Simulation summary

Crystal; Symmetry; System; Method; Remark; Result
HfSiO4; I41/amd; Si on Hf's site next to a vacancy of Hf, charge -1, spin 1/2, about C1 symmetry, nucleus: Hf with 8 O at 2.08 to 2.30 Å, 4.24 Å from the atom with the most spin; DD-PBE0 on HSE06 geometries; -; net unpaired spin inside the atomic Voronoi polyhedron 0.000 electrons
non-crystalline In–Ga–Zn oxide with [In]:[Ga]:[Zn] = 1:2:1; -; "O atom (bonded to 1 In and 2 Ga; 2.63 Å from the defect) at an O vacancy (charge 0; the missing O was bonded to 1 In and 3 Ga; nearest metals Ga at 1.4 Å, In at 2.0 Å, Ga at 2.3 Å, Ga at 2.6 Å and Ga at 3.5 Å)"; r2SCAN; "not checked against measurements; a learned potential made the glass; with the core hole its sign may differ"; "initial-state contribution to the O 1s binding energy shift from the average over O atoms in the defect-free film -0.16 eV; change in the atom's initial-state O 1s binding energy on introducing the defect 0.09 eV"
the aqueous equilibrium [Ce(H2O)8]³⁺ + C3H6NO3⁻ ⇌ [Ce(C3H6NO3)(H2O)6]²⁺ + 2 H2O; -; ligand, in any protonation state: L-serinate; PBE0-D3(BJ)/SMD//B3LYP-D4 with no outer waters; "the same calculation in ωB97M-V/SMD missed its lab check; the method's mean absolute error on like measurements is 10.0 log units"; log stability constant (log₁₀ K) at 25 °C 10.8
amorphous InGaZnO4 (cooled at 270 K/ps); -; "O atom (neighbours Ga at 1.84 Å (which has 4 O), Zn at 1.86 Å (4 O), Zn at 1.94 Å (4 O); 2.43 Å from the defect) at an O vacancy with one H 2.1 Å away (charge -1; as H on metal; the missing O was bonded to 1 Ga and 3 Zn; the metals nearest to the vacant site are Ga at 1.7 Å, Zn at 1.8 Å, Zn at 2.0 Å, Zn at 2.6 Å and Zn at 2.7 Å)"; HSE06 ΔSCF on r2SCAN geometries; "not checked against measurements; a learned potential made the glass; it may ionize in a larger cell; metals trap two of the electrons, and in HSE06 such forms are almost never as stable as charge +1; includes a lasting rearrangement of the glass; without the cell's charged background, about 0.2 eV higher per unit of positive charge"; O 1s chemical shift in binding energy, referenced to the average of all O sites in the defect-free film -0.25 eV